{"compound": "RuPdSi2", "space_group": "P2_1, #4", "system": "(100) surface", "method": "RPBE", "adsorption energy of atomic hydrogen at the GGA-RPBE level [eV]": 0.17, "CO adsorption energy (RPBE) [eV]": -0.78, "RPBE adsorption energy of H relative to that of CO [eV]": 0.95}
{"compound": "TiRuIrAl", "space_group": "Pmma, #51", "method": "r2SCAN meta-GGA", "net magnetization [μB/atom]": 0.00}
{"compound": "Ti4SiSb2", "space_group": "I4/mcm", "method": "r2SCAN meta-GGA", "enthalpy of formation [eV per atom]": -0.69}
{"compound": "Hf7SnO16", "space_group": "P2, #3", "system": "O monovacancy (V_O)", "method": "the study of a defect in HSE06 (with r2SCAN's lattice and size correction)", "depth of the defect donor level from the conduction band edge (HSE06 hybrid functional) [eV]": 1.44, "depth of the deepest anion vacancy level from the nearest band edge (HSE06) [eV]": 2.05}
{"compound": "DyLuCu2O4", "space_group": "P2/m, #10", "system": "(001) surface", "method": "band alignment (HSE06, as a correction to r2SCAN+rVV10)", "remark": "4f levels left out", "lowest carrier injection barrier from GaAs calculated with the HSE06 hybrid functional [eV]": 0.19, "VBO for holes coming from GaAs (HSE06, most stable face) [eV]": 0.19, "electron injection barrier from GaAs at the most stable face (HSE06) [eV]": 2.19}
{"compound": "Ti5Pd25Te8", "space_group": "I4/m", "method": "r2SCAN meta-GGA", "enthalpy of formation [eV per atom]": -0.48}
{"compound": "RbKSn2O3", "space_group": "R-3m, #166", "method": "HSE06 hybrid DFT", "calculated electronic band gap [eV]": 1.83}
{"compound": "Mg2Sc2O5", "space_group": "Cmcm, #63", "method": "r2SCAN meta-GGA", "net magnetization [μB/atom]": 0.00}
{"compound": "LiPd2ScTe2", "space_group": "I-42d", "method": "r2SCAN+rVV10", "volume [Å³/atom]": 20.9}
{"compound": "Ti3Si2N6", "space_group": "R-3m", "system": "no spin", "method": "r2SCAN meta-GGA", "ρ [g/cm³]": 4.24, "cohesion energy [eV per atom]": 6.27, "Fermi-level density of states [per eV per atom]": 0.23}
{"compound": "Bi12CdO20", "space_group": "I23, #197", "method": "r2SCAN meta-GGA", "volume [Å³/atom]": 15.9}
{"compound": "Sr2AgAlAs2Se", "space_group": "P2/m, #10", "method": "HSE06 hybrid DFT", "volume [Å³/atom]": 25.5}
{"compound": "MgNb2O6", "space_group": "P-3, #147", "method": "r2SCAN meta-GGA", "net magnetization [μB/atom]": 0.00}
{"compound": "NaScZr2N4", "space_group": "R-3m, #166", "method": "HSE06 hybrid DFT", "calculated electronic band gap [eV]": 2.33}
{"compound": "Hf9C4N6", "space_group": "P-1, #2", "method": "r2SCAN meta-GGA", "net magnetization [μB/atom]": 0.00}
{"compound": "Hf6N2Po", "space_group": "C222_1, #20", "method": "r2SCAN meta-GGA", "mean surface energy of the equilibrium morphology [J/m^2]": 0.59, "percentage area of the main crystallographic form in the equilibrium habit [%]": 78, "equilibrium morphology flatness": 6.3, "elongation of the Wulff shape": 1.04, "particle sphericity from the Wulff construction": 0.54, "E_form (5 nm NP) [eV per atom]": -0.802}